Calculated properties

Formula & Space group & Method & Calculated E$_{gap}$ [eV] \\
\hline
Zr$_6$RuSe (zirconium ruthenium selenide) & P-1 & DFT (PBEsol) & 0.00 \\